Task: estimate the PET-MAD-S 1.6 (machine-learned potential) result for Na$_{2}$Au$_{4}$CdS$_{4}$ [#72].
Answer: bulk modulus B 33 GPa

Q: What does PET-OMat-S (machine-learned potential) give for ordered Cd$_{0.5}$Hg$_{0.5}$S$_{0.5}$Se$_{0.5}$ [#156]?
A: The bulk modulus B is 47 GPa.